Simulation summary

Sc₃Ir₂Ga₄ intermetallic (C2/m, No. 12) by r2SCAN => shortest distance between two atoms 2.511 Å
CrPtNi₃ intermetallic (C2/m, No. 12) by r2SCAN => shortest distance between two atoms 2.272 Å
BaSn2Te3 (C2/c) by HSE06 => shortest distance between two atoms 2.992 Å
Sr2AgGe2 (C2/m) by r2SCAN => shortest distance between two atoms 2.445 Å
ZrTi₃Nb₃ intermetallic (P2₁/m, No. 11) by r2SCAN => shortest distance between two atoms 2.654 Å
Ta₅Co intermetallic (C2/m, No. 12) by PBEsol => shortest distance between two atoms 2.723 Å
Cs2Cd2OSe2 (C2/m) by HSE06 => shortest distance between two atoms 2.117 Å
SnGe₃Se₃Te (Cm, No. 8) by r2SCAN => shortest distance between two atoms 2.565 Å
In₄AlP₄Sb (Cm, No. 8) by r2SCAN => shortest distance between two atoms 2.361 Å
Ag2MnCr2S6 (C2/m) by HSE06 => shortest distance between two atoms 2.360 Å
K₂MgGeS₄ (C2, No. 5) by HSE06 => shortest distance between two atoms 2.221 Å
yttrium indium gallium nitride YInGaN₃ (P2₁, No. 4) by HSE06 => shortest distance between two atoms 1.945 Å
K₃BAs₂ (C2/c, No. 15) by HSE06 => shortest distance between two atoms 1.869 Å
vanadium tantalum niobium carbide V₂TaNb₂C₅ (C2/m, No. 12) by r2SCAN => shortest distance between two atoms 2.075 Å
CuCdGaS3 (Cm) by HSE06 => shortest distance between two atoms 2.244 Å
Cs₂Al₂P₂S (C2/m, No. 12) by HSE06 => shortest distance between two atoms 2.288 Å
In₂Sn intermetallic (C2/m, No. 12) by PBEsol => shortest distance between two atoms 3.253 Å
InGa₄AsSb₄ (Cm, No. 8) by HSE06 => shortest distance between two atoms 2.486 Å
In₂PSb (P2₁/m, No. 11) by r2SCAN => shortest distance between two atoms 2.696 Å
barium ruthenium oxide BaRu₂O₈ (C2/m, No. 12) by r2SCAN => shortest distance between two atoms 1.719 Å
CuGe₂As₃ (Cc, No. 9) by r2SCAN => shortest distance between two atoms 2.339 Å
K2HgTe2 (C2/m) by HSE06 => shortest distance between two atoms 2.613 Å
Sc₅AsTe₅ (C2/m, No. 12) by r2SCAN => shortest distance between two atoms 2.697 Å
hafnium tungsten carbide Hf₃WC₄ (C2/m, No. 12) by r2SCAN => shortest distance between two atoms 2.220 Å
Ta3GeSi5 (C2) by r2SCAN => shortest distance between two atoms 2.532 Å
MgCu5 (C2/m) by r2SCAN => shortest distance between two atoms 2.512 Å
LaNbO4 (P2/c) by HSE06 => shortest distance between two atoms 1.843 Å
titanium nickel nitride Ti₆Ni₂N (C2/m, No. 12) by r2SCAN => shortest distance between two atoms 2.065 Å
rubidium thallium sulfide RbTlS (C2/m, No. 12) by PBEsol => shortest distance between two atoms 2.818 Å
barium indium lead phosphide Ba₂InPbP (P2₁/m, No. 11) by r2SCAN => shortest distance between two atoms 2.501 Å
gold tin antimonide Au₃Sn₂Sb₂ (C2/m, No. 12) by PBEsol => shortest distance between two atoms 2.708 Å
FeNi₄ intermetallic (C2/m, No. 12) by PBEsol => shortest distance between two atoms 2.451 Å